Simulation summary

transition-state theory on rev-vdW-DF2//r²SCAN+rVV10 predicts that the reaction [CH3S]* + Ru(tmm)(CO)3 → [CH3S]Ru(tmm)(CO)2* + CO (Ru(tmm)(CO)3 = tricarbonyl(trimethylenemethane)ruthenium) at a full inhibitor layer of methanethiol (bound by MeSH → CH3S* + ½ H2; 6.1 per nm²) on clean copper (111) surface (1.48 nm² cell, gas at 10 Pa) (remark: not checked against measurements; an unconfirmed saddle; with estimated vibrations) has a Arrhenius activation energy of the reaction from the adsorbed state (250 °C) of 1.97 eV, a log10 of the rate constant of the reaction from the adsorbed state in s⁻¹ (250 °C) of -5.9, a log10 of the reverse rate constant in s⁻¹ (250 °C) of 7.1 and a log10 of the reaction probability per collision (250 °C) of -20.0.
r2SCAN predicts that substitutional F at the O site in a-InGaZnO with In:Ga:Zn = 4:2:3 (at an O site originally bonded to In at 2.09 Å, In at 2.19 Å, In at 2.24 Å, In at 2.28 Å) (remark: a learned potential made the glass; not checked against measurements; one site in one model; in a larger cell the conduction band may take its electrons) has a transition level below conduction band (+1/-1) of -0.98 eV.
rev-vdW-DF2 predicts that Mo(NH<sub>2</sub>)(OH)* → Mo(NH)(OH)* + H* on the Mo/N-terminated β-Mo<sub>2</sub>N(001) surface (remark: this method puts whole depositions too far uphill; the program warned about an electronic state) has a reaction energy (each species adsorbed separately) of -0.19 eV.
transition-state theory on HSE06-D3(BJ)//r²SCAN+rVV10 gives the reaction O-H* + MoF6 → O-MoF5* + HF at a full inhibitor layer of trimethoxy(propyl)silane (bound by Si(nPr)(OMe)3 + H* → SiC5H13O2* + CH4O; 2.8 per nm²) on amorphous SiO<sub>2</sub> with 4.1×10¹⁴ OH/cm² (1.45 nm² cell, gas at 10 Pa) (remark: not checked against measurements; one patch of a glass that a learned potential made; the slab has a lower form; with estimated vibrations) a log10 of the rate constant of the reaction from the adsorbed state in s⁻¹ (400 °C) of -6.6.